Simulation summary

rhombohedral ordered Mg₀.₇₅Zn₀.₂₅O [R3̄m, #166] by MACE-MPA-0 (machine-learned potential) -> atomic volume 9.8 Å³/atom
trigonal BAl₃P₃Sb [P3m1, #156] by HSE06 -> softest optical mode frequency at q = 0 (negative if unstable) 56.48 cm-1